First-principles data

compound  space group  system  functional  remark  result
TiNbN2  P4/mmm  -1.6% uniaxial strain along [001]  MACE-MPA-0 (machine-learned potential)  -  energy relative to the unstrained structure 4.719 meV/atom; uniaxial tensile stress (negative in compression) -9.493 GPa
Co2SSb2O  Pm  +0.75% equibiaxial strain in (010)  PBE  -  energy relative to the unstrained structure 1.091 meV/atom; average in-plane stress (tensile positive) 1.500 GPa
CsSnI2Br perovskite  P4/mmm  -1% uniaxial strain along [100]  PBEsol  doubtful  energy relative to the unstrained structure 0.713 meV/atom
CuH2AsO4  Pna21  -1% uniaxial strain along [010]  PET-OMAD-S (machine-learned potential)  -  energy relative to the unstrained structure 0.138 meV/atom; uniaxial tensile stress (negative in compression) -0.351 GPa